{"formula": "α-Al2O3", "case": "Rh_i defect, net spin 1 μB at charge 0 and 0 μB at charge -1", "xc": "HSE06", "remark": "such values missed their lab check", "E_rel (q = 0, from the q = -1 geometry) [eV]": 1.98, "E_rel (q = -1, from the q = 0 geometry) [eV]": 1.85}
{"formula": "beta-Si3N4", "case": "Sb_Si defect, net spin 1 μB at charge -2 and 0 μB at charge -3", "xc": "HSE06", "remark": "it has rearranged away from the named sites; such values missed their lab check", "E_rel (q = -2, from the q = -3 geometry) [eV]": 1.49, "E_rel (q = -3, from the q = -2 geometry) [eV]": 1.19}